rev-vdW-DF2 gives Ta4VB6 [Cmmm] an electronic DOS in a window of about ±0.4 eV centered on the Fermi energy of 0.318 states/eV per atom. vdW-DF2 gives Zr₃RuSi₃ [#12] an electronic DOS in a window of about ±0.4 eV centered on the Fermi energy of 0.510 states/eV per atom.